[r²SCAN] ZrFe4Ge2 in Pnnm: minimum Fe–Fe interatomic distance = 2.39 Å, first-neighbor distance r(Fe–Ge) = 2.39 Å, first-neighbor distance r(Zr–Ge) = 2.92 Å
[r2SCAN+rVV10] Ta2CSe2 in P-3m1: lightness in the CIE L*a*b* color space = 65, a* coordinate in CIELAB color space = 9, CIELAB b* (+ yellow, − blue) = 3, chroma C* = 10
[r2SCAN shifted to the HSE06 gap] Li2CrO4·2H2O in P212121: n(0) = 1.81, ion-clamped dielectric constant = 3.26, refractive index at 589 nm = 1.86, birefringence in the long-wavelength limit = 0.042, birefringence at 589 nm = 0.044, constringence = 20
[r2SCAN shifted to the HSE06 gap] LiCaPuF8 in C2, monoclinic: refractive index at 589 nm in a direction 25° from the a axis = 1.64, n at 589 nm along the indicatrix axis 62° from the crystallographic c axis = 1.70, refractive index at 589 nm for light polarized along b = 1.71
[r²SCAN] Ba2Ag3Zn2 in Cmcm, orthorhombic: ε1 at 633 nm = -10, Im(ε) at 633 nm = 13
[r²SCAN] ScCu2Si in Cmcm, orthorhombic: C11 = 212 GPa, C12 = 73.6 GPa, C13 = 116 GPa, C22 = 242 GPa, C23 = 66.7 GPa, C33 = 183 GPa
[r²SCAN] SrAgAlGe2 in I-4m2, tetragonal: per-atom electron population of the occupied Ag(4d) states = 9.8, normalized first moment of the occupied Ag 4d projected density of states about EF = -5.69 eV, per-atom electron population of the occupied Al(3p) states = 2.1, normalized first moment of the occupied Al 3p projected density of states about EF = -4.68 eV, per-atom electron population of the occupied Ge(4s) states = 1.4, normalized first moment of the occupied Ge 4s projected density of states about EF = -9.24 eV
[r²SCAN] NbCo9Al2 in P4/mmm, tetragonal: volume = 11.8 Å3/atom
[r2SCAN+rVV10 shifted to the HSE06 gap] KPaBr5 in C2/c, monoclinic: photon energy at which the direct absorption coefficient reaches 1 μm⁻¹ = 4.44 eV, calculated absorption threshold measured from the band-gap energy = 1.21 eV, photon energy at which the direct absorption coefficient reaches 10 μm⁻¹ = 5.78 eV, coefficient of direct absorption for 589 nm light = 0.00 per μm, ideal solar cell efficiency for a 0.5 μm thick absorber with direct absorption only = 0.2 %
[r²SCAN] CuMgSbSe3 in P21/m, monoclinic: average atomic basin volume of copper from Bader analysis = 13.9 Å³, average atomic basin volume of magnesium from Bader analysis = 6.5 Å³, average atomic basin volume of antimony from Bader analysis = 23.5 Å³, average atomic basin volume of selenium from Bader analysis = 31.9 Å³
[r²SCAN] tetragonal Pt3Al in P4/mbm, tetragonal: C11 = 369 GPa, C12 = 152 GPa, C13 = 197 GPa, C33 = 345 GPa, C44 = 97.0 GPa, C66 = 56.7 GPa
[HSE] Ba2SrBiO5 in Cmc21, orthorhombic: calculated band gap = 0.00 eV
[HSE] Zr2PdGe2 in P4/mbm: calculated band gap = 0.00 eV
[r²SCAN] ScCuAu2 in Pmmn, orthorhombic: modulus of the copper nuclear quadrupole coupling e²Qq/h = 8.47 MHz, highest ν_NQR(Cu) = 4.55 MHz
[r²SCAN] Cr3S4-type tricobalt tetraselenide: reflectivity at 450 nm = 44 %, reflectivity at 550 nm = 48 %, reflectivity at 633 nm = 49 %, reflectivity at 650 nm = 49 %
[r²SCAN] LaIr4Se8 in R-3m: principal EFG component Vzz at the La site = 2.04 ×10²¹ V/m², EFG asymmetry (La) = 0.00, modulus of the lanthanum nuclear quadrupole coupling e²Qq/h = 10.2 MHz, highest ν_NQR(La) = 2.18 MHz
[r²SCAN] Ag3PdSc3O8 in C2/m, monoclinic: mh at 2° to [100] = 1.4 mₑ, b-axis hole effective mass = 3.4 mₑ, hole effective mass at 2 degrees from the direction perpendicular to the ab plane = 12 mₑ
[r²SCAN] HfZnGa in C2/m: DOS at the Fermi level (SOC included) = 0.32 per eV per atom
[r²SCAN] Ti4ZnGeC2 in P-6m2, hexagonal: average Bader charge of Ti = 1.51 e, average Bader charge of Zn = -0.90 e, average Bader charge of Ge = -1.02 e, average Bader charge of C = -2.06 e
[r²SCAN] Pd2PtAg in Cmmm: plasma energy ħω_p = 6.27 eV, r.m.s. Fermi speed = 4.76 ×10⁵ m/s, electrical resistivity times electron MFP = 6.79 ×10⁻¹⁶ Ω m², lowest plasma frequency ωp = 5.64 eV, maximum Drude plasma frequency = 7.25 eV, resistivity–mean free path product along the best axis = 5.30 ×10⁻¹⁶ Ω m²
[r2SCAN+U+rVV10] C4H20MnN4O18V6 in P-1: C45 = -3.3 GPa, C46 = 0.5 GPa, C56 = 3.4 GPa
[r²SCAN] HoIn3 in Pm-3m, cubic: C11 = 96.0 GPa, C12 = 45.8 GPa, C44 = 28.6 GPa
[r²SCAN] Mg3TiPd2 in Fd-3m, cubic: unscreened Drude plasma energy = 2.65 eV, lowest plasmon energy ħω_pl = 10.64 eV, quasi-static Q_LSPR (−ε1/ε2) at 633 nm = 0.07, solar absorptivity of the opaque material = 38 %, visible light transmittance of a 10 nm film = 16 %, average interband ε₂ between 800 and 2500 nm = 38
[r²SCAN] HfTiMoAl in P4mm (remark: metallic, and in good metals electrons carry most of the heat): K/G = 2.25, longitudinal sound velocity = 5.16 km/s, transverse sound velocity = 2.72 km/s, average sound velocity = 3.05 km/s, Debye temp. = 350 K, theoretical minimum κL = 0.88 W m⁻¹ K⁻¹